Simulation summary

When the (01-18) surface of CaLaAlGeO6 (R3) is calculated with DFT-r2SCAN, the surface energy γ is 1.5 J/m².
When the (170) facet of NbW₂B (Cmcm) is calculated with DFT-r2SCAN, the surface energy γ is 3.5 J/m².